CsCl-type YAu by AM05 -> formation energy per atom -0.84 eV atom⁻¹